DFT results

* Al2PAs (R3m): HSE06 hybrid DFT computed minimum vertical band gap 3.020 eV
* Ti₄CN (Cmmm), (1 0 0) surface plane, t_film = 10.6 Å: DFT (PBEsol) mean density of states in a window of roughly ±0.2 eV centred on EF 0.855 states/eV per atom